Calculated properties

1. KB2F7 (P21/c): r2SCAN total magnetic moment per atom 0.0 μ_B/atom
2. ThURh6 (Fm-3m): PBE total magnetic moment per atom 0.0 μ_B/atom
3. Na2LiPS4 (P-42m): HSE06 total magnetic moment per atom 0.0 μ_B/atom
4. CsAuTe (P63/mmc): r2SCAN+rVV10 total magnetic moment per atom 0.0 μ_B/atom
5. AuIn2 (R-3m): r2SCAN total magnetic moment per atom 0.0 μ_B/atom
6. BiHf2TaO8 (P1): r2SCAN total magnetic moment per atom 0.0 μ_B/atom
7. L21 UPd2In: r2SCAN total magnetic moment per atom 0.0 μ_B/atom
8. GdAuAl2 (Cmcm): r2SCAN total magnetic moment per atom 0.0 μ_B/atom